According to r2SCAN-D4//ωB97X-D3(BJ), dissociative electron attachment to gas-phase RuI3 yielding I⁻ and RuI2 (remark: not checked against measurements) has a thermochemical threshold E_th(0 K) of -1.05 eV. According to CCSD(T)//ωB97X-D3(BJ), the gas-phase dissociative electron attachment e⁻ + n-C4H10 → nBu⁻ + H (parent molecule: butane) (remark: not checked against measurements) has a thermochemical threshold E_th(0 K) of 4.28 eV. At the PBE0-D3(BJ)//ωB97X-D3(BJ) level, the gas-phase dissociative electron attachment e⁻ + HfCp2F2 → HfCp2F + F⁻ (remark: not checked against measurements) shows a thermochemical threshold E_th(0 K) of 2.85 eV. According to ωB97M-V//ωB97X-D3(BJ), the gas-phase dissociative electron attachment e⁻ + RuOCl4 → RuOCl3 + Cl⁻ (remark: not checked against measurements) has a thermochemical threshold E_th(0 K) of -2.20 eV.